DFT results

Calculations on wurtzite AlN doped with 8.33% Sc on the cation sites (uniform switching path through layered-hexagonal, (0001) film, ε_biax = -3%, one quasirandom Al44Sc4N48 cell) with DFT (r2SCAN) (remark: the same calculation in r2SCAN+rVV10 missed its lab check; real films switch at far lower fields) yield an Ec (intrinsic, max. path slope, forward) of 49.4 MV/cm and an intrinsic coercive field for backward switching, from the steepest slope of the energy path of 49.4 MV/cm.

With ωB97M-V//PBE0-D3(BJ), we obtain for the gas-phase reaction ZrCl3(NHEt) → ZrCl3(NH2) + C2H4 (remark: not checked against measurements) a HTS − H_reactants at 298 K, single step of 308.4 kJ mol⁻¹, a one-step free-energy barrier, ΔG‡, at T = 298 K and p = 1 bar of 308 kJ mol⁻¹, a one-step free-energy barrier, ΔG‡, at T = 500 K and p = 1 bar of 306 kJ mol⁻¹ and a one-step free-energy barrier, ΔG‡, at T = 700 K and p = 1 bar of 304 kJ mol⁻¹.

Calculations on a N_O-H_i pair in baddeleyite-type HfO2 (O sublattice position coordinated by 3 Hf atoms, mean separation 2.08 Å, total spin magnetization 1 μB (charge state +3), 0 μB (charge state +2), metastable state of the +2 defect) with hybrid DFT (HSE06) (remark: one charge is never the lowest (negative U); it has rearranged away from the named sites; the pair isn't bound at some charges; the host also self-traps holes; such energies were too low in their lab check) yield a vertical transition energy for radiative hole capture, initial charge state +2 of 0.22 eV and an optical ionization energy (vertical) for hole detrapping from charge +3 of 3.26 eV.

With DFT (r2SCAN), we obtain for an In atom (bonded to 5 O; 3.50 Å from the defect) at interstitial H (charge -1; as H on metal; nearest metals In at 1.8 Å, Ga at 2.8 Å, In at 3.1 Å, In at 3.1 Å and Zn at 3.2 Å) in InGaZnO4 in a low-density amorphous state at 4.75 g/cm³ (remark: not checked against measurements; a learned potential made the glass; usually not the lowest form at this charge; without the cell's charged background, about 0.2 eV higher per unit of positive charge; with the core hole its sign may differ) an initial-state In 1s core-level binding energy shift relative to the In average in the defect-free film of -0.13 eV and an initial-state ΔBE(In 1s) vs. the same atom without the defect of -0.36 eV.

Calculations on atomic O adsorbed on Ru(0001) precovered with 1.9 (Cp) per nm² (1.59 nm² cell) with rev-vdW-DF2 yield a net adsorbate charge (Bader partitioning of the electron density) of -0.89 e, a work-function difference between the surface with and without the adsorbate of 0.02 eV and a highest harmonic wavenumber of the adsorbate of 457 cm-1.

With ωB97M-V//r2SCAN+rVV10, we obtain for the reaction HCOOH → O2CH* + H* (by O-H scission, opening one of the surface's Si-O bonds) on amorphous SiO2 with 4.1 OH per nm² (1.45 nm² cell) (remark: r2SCAN+rVV10 missed its lab check on barriers; a lower path may exist; one patch of a glass that a learned potential made; the slab has a lower form) an activation energy Ea referenced to the adsorbed state of 1.24 eV and a saddle-point energy relative to the isolated reactants of 0.38 eV.

With hybrid DFT (HSE06), we obtain for an O vacancy with added 2 H near the interface of amorphous HfO2 on amorphous In3GaZn2O8 (2.9 Å into the amorphous In3GaZn2O8 from interface 1) (remark: one site in one model; includes a wider rearrangement of the stack; a lower structure may be missing; not checked against measurements) a binding energy of 2 H atoms relative to separate interstitials 6.3 Å into amorphous In3GaZn2O8 (positive if bound), Fermi level at the amorphous In3GaZn2O8 conduction-band edge of -0.67 eV.

With rev-vdW-DF2, we obtain for an adlayer of cod on Si-terminated IrSi(011) (axes b < a < c) (1.57 nm² cell, cod: 1,5-cyclooctadiene) a work function at an adsorbate density of 0.6 nm⁻² of 4.47 eV, an average QTAIM (Bader) charge per adsorbate at 0.6 nm⁻² of -1.29 e, a work function at an adsorbate density of 1.3 nm⁻² of 4.15 eV, an average QTAIM (Bader) charge per adsorbate at 1.3 nm⁻² of -1.34 e, a work function at an adsorbate density of 1.9 nm⁻² of 4.16 eV and an average QTAIM (Bader) charge per adsorbate at 1.9 nm⁻² of -1.29 e.

Calculations on a Ga atom (neighbours O at 1.89, 1.92 and 2.01 Å; nearest metal Ga at 2.89 Å; 1.85 Å from the defect) with the most spin in its sphere at an O vacancy (charge +1; the missing O was bonded to 2 Ga; nearest metals Ga at 1.9 Å, Ga at 2.9 Å, Ga at 3.1 Å, Ga at 3.4 Å and Ga at 3.5 Å) in non-crystalline Ga2O3 with HSE06 on r2SCAN geometries (remark: not checked against measurements; a learned potential made the glass; this method's Ga and In couplings were 30 to 70% too small in two measured radicals; the isotropic part lacks core polarization; this form is never the stable one in HSE06) yield an isotropic hyperfine parameter for ⁶⁹Ga of 4869 MHz, a smallest-magnitude principal component of the ⁶⁹Ga HFC tensor of 4784 MHz, a ⁶⁹Ga hyperfine coupling Ayy (intermediate-magnitude principal value) of 4788 MHz and a principal ⁶⁹Ga HFCC (largest in magnitude) of 5034 MHz.

Calculations on the gas-phase dissociative electron attachment e⁻ + Si(OEt)2 → Si(OEt)⁻ + OEt with CCSD(T)//ωB97X-D3(BJ) (remark: not checked against measurements; a structure keeps a stray imaginary mode) yield a 0 K thermochemical limit for the reaction of 4.37 eV.

Calculations on the reaction Hf(NMe2)4 → Hf(NMe2)3* + NMe2* (Hf(NMe2)4 = tetrakis(dimethylamido)hafnium) at a full inhibitor layer of thiophene (bound by thiophene → C4H4S*; 2.7 per nm²) on clean W(110) (1.48 nm² supercell, gas pressure 10 Pa) with transition-state theory on rev-vdW-DF2//r2SCAN+rVV10 (remark: not checked against measurements; with estimated vibrations) yield a base-10 logarithm of the unimolecular rate constant from the adsorbed state in s⁻¹ at 250 °C of -6.7.

Calculations on the aqueous cleavage of the Sn-O bond of Sn(CH3)(OH)2-OSn(OH)2CH3 (a cluster model of a tin-oxo resist) by HF2⁻ with NH4⁺ (via initial addition of the incoming ligand to the metal, 1 M etchant as a preformed complex, 3 added explicit waters) with LC-ωPBE-D3(BJ)/SMD//B3LYP-D4 (remark: this method missed its lab check; the change with temperature is unreliable; the metal has fewer neighbors than in many solids, so may react far more easily than its film; the metal may hold too few waters; ωB97M-V's barriers on metals are below measured ones; forms with a further bridge, which can be much lower, were left out) yield a base-10 logarithm of the per-bond Eyring rate in s⁻¹ at 80 °C and a pre-associated etchant concentration of 1 mol L⁻¹ of 6.7.

Calculations on the gas-phase dissociation Hf(OMe)4(PH3)⁻ → Hf(OMe)3(PH3)⁻ (as loosely held pieces) + OCH3 with ωB97M-V//ωB97X-D3(BJ) (remark: not checked against measurements; the ion is at best metastable) yield a dissociation energy D_0 of 4.16 eV.

Calculations on the gas-phase dissociative electron attachment e⁻ + Al(OiPr) → Al + OiPr⁻ with CCSD(T)//ωB97X-D3(BJ) (remark: not checked against measurements) yield a 0 K thermochemical limit for the reaction of 3.33 eV.

With HSE06 on r2SCAN geometries, we obtain for an In atom (bonded to 5 O; to 6 O without the defect; 2.22 Å from the defect) at an O vacancy (charge 0; the missing O was bonded to 2 In, 1 Ga and 1 Zn; nearest metals In at 1.9 Å, In at 2.2 Å, Ga at 2.4 Å, Zn at 3.0 Å and Zn at 3.4 Å) in a-In–Ga–Zn–O with cation ratio In:Ga:Zn = 2:1:3 (remark: such values missed their lab check, which had only other elements; a learned potential made the glass; includes a lasting rearrangement of the glass) a QCC C_Q for In-115 of 249 MHz.

Calculations on O_i in alpha-Al2O3 [R-3c, No. 167] (most stable geometry for each charge state) with DFT (r2SCAN) (remark: not checked against measurements) yield a V_rel (q = -2, EF = VBM) of 11.6 Å³, a relaxation volume (charge state -2, electron reservoir at the CBM) of -4.3 Å³, a ∂E^f/∂ε_biax, (001) plane, tensile ε > 0, q = -2, EF = VBM of -533 meV/%, a strain derivative of the defect formation energy for uniaxial stress along [100] (tensile strain positive), charge state -2, EF at the VBM, minimum over defect orientations of -196 meV/% and a formation energy change per unit tensile strain under [100] uniaxial stress, highest value over orientations, q = -2, EF at the valence band maximum of -171 meV/%.

Calculations on one C atom captured by the Al monovacancy in Ti-Al compound TiAl [P4/mmm, No. 123] (C with 4 Ti and 1 Al neighbors, including vacancy formation, C and Al chemical potentials from diamond and pure Al) with DFT (r2SCAN) (remark: not checked against measurements; run without spin, though r2SCAN would give the crystal moments) yield a solution energy E_sol excluding zero-point energy of 2.08 eV.

With rev-vdW-DF2, we obtain for N(CH3)2/θ-CuAl2(001) (Al termination, O precoverage 13.7 nm⁻²) (surface cell area 1.46 nm²) (remark: the surface itself rearranges; the layer rearranges into a lower form than its reference; the layer has a lower arrangement that the search missed; may include a further rebuilding of the surface) a net adsorbate charge (Bader partitioning of the electron density) of -0.80 e, a work-function difference between the surface with and without the adsorbate of -0.42 eV and a highest harmonic wavenumber of the adsorbate of 3043 cm-1.

Calculations on an isolated neutral C–V atom pair (lowest electronic state found, relative to the separated-atom limit) with scalar-relativistic Hartree-Fock (remark: not checked against measurements) yield an interaction energy at a separation of 0.1 Å of 10065.4 eV, an interaction energy at a separation of 0.125 Å of 7058.1 eV, an interaction energy at a separation of 0.15 Å of 5192.5 eV, an interaction energy at a separation of 0.2 Å of 3037.3 eV, an interaction energy at a separation of 0.25 Å of 1894.2 eV and an interaction energy at a separation of 0.3 Å of 1247.1 eV.

Calculations on a B_Si-F_C pair in 4H-SiC [P6_3mc, No. 186] (4H polytype, charge +2, on the Si site with 4 C at 1.88 to 1.89 Å and the C site with 4 Si at 1.88 to 1.90 Å, atom: B with 3 C at 1.63 to 1.64 Å, part of the defect) with PBEsol ΔSCF on r2SCAN geometries (remark: such values missed their lab check, which had only other elements) yield a ΔEB(B 1s) relative to B_Si (q = -1) of 1.44 eV.

With B2GP-PLYP-D3(BJ)//ωB97X-D3(BJ), we obtain for the gas-phase dissociative ionization e⁻ + RhCp(chd) → Rh(chd)⁺ + Cp + 2 e⁻ (chd: 1,3-cyclohexadiene) (remark: not checked against measurements) a 0 K thermochemical limit for the reaction of 10.56 eV.

With HSE06 ΔSCF, we obtain for a Si atom (bonded to 1 O at 1.66 Å and 3 Si at 2.34 to 2.38 Å; 0.8 Å into the Si from the interface) in a stack of SiO2 on Si(001) under 1.5% biaxial compression (remark: atoms' shifts narrowly missed their lab check; one small model of the interface; the frozen core made Si's shifts 12% too large in test molecules) a silicon 2p binding energy minus its average over the interior of the Si layer of 0.96 eV.

Calculations on a threefold-coordinated Si with two C and one N neighbours and an unpaired dangling bond, near the nitrided SiO2/4H-SiC(11-20) interface (0.6 Å into the 4H-SiC from interface 1, total charge 0, reaction: Si• + HF → Si-F + H) with r2SCAN+rVV10 (remark: one path at one site in one model; the products have a lower arrangement; not checked against measurements) yield an EFS − E(DB⁰) − E(HF, gas) of -0.62 eV.

With PBE0-D3(BJ)//ωB97X-D3(BJ), we obtain for electron-impact ion-pair formation from gas-phase AlFBr2 giving AlFBr⁺ and Br⁻ (remark: not checked against measurements) a 0 K thermochemical limit for the reaction of 9.01 eV.